Simulation summary

- trigonal InSiCN (P3m1, #156): DFT (PBEsol) theoretical band gap 1.55 eV
- monoclinic Li2YInSeS3 (Pm, #6): evGW0@r2SCAN theoretical band gap 2.21 eV
- monoclinic RbAsS2 (Cc, #9), (010)-plane biaxial strain: -1%: HSE06 hybrid DFT theoretical band gap 2.80 eV
- tetragonal CaSnTe2 (P4/mmm, #123), (001) in-plane biaxial strain of -4.5%, no out-of-plane cell relaxation: DFT-LDA theoretical band gap 0.00 eV
- tetragonal Sr5CaMg2Ag4 (I4/mmm, #139): rMS-RPBEl theoretical band gap 0.00 eV
- orthorhombic MgScTiCSn (Pmmm, #47): HISS theoretical band gap 0.00 eV
- rhombohedral nickel carbide: HSEsol theoretical band gap 0.00 eV
- monoclinic Cs2NaInI4 (P2/m, #10), (001)-plane biaxial strain: +3%: DFT-LDA theoretical band gap 2.41 eV
- rhombohedral CsNa2ScCl6 (R3, #146): HISS theoretical band gap 6.48 eV
- triclinic Au4Se4Br3Cl (P1, #1): DD-PBE0 theoretical band gap 1.14 eV
- delta-titanium nitride, shear strain of +3.6% between the [001] and [110] directions: AM05 theoretical band gap 0.00 eV [experimental value: unstrained TiN (rock-salt (B1), Fm-3m): band gap = 0 eV (a metal, no gap)]
- trigonal Hf2ZrSe4Te2 (P3m1, #156), at a pressure of 3 GPa: HSE06 hybrid DFT theoretical band gap 0.00 eV
- rhombohedral La2CaTiO6 (R-3, #148), in the unit cell of La2PbTiO6: HSE06 hybrid DFT theoretical band gap 4.69 eV
- HfTi2S2Se4 (P3m1), on the lattice of HfSn2S2Se4: r2SCAN+rVV10 theoretical band gap 0.26 eV
- BeAu2SnS4 (I-4): HSE06 hybrid DFT theoretical band gap 0.94 eV
- rhombohedral Ti4Pt (R-3m, #166): DFT (PBEsol) theoretical band gap 0.00 eV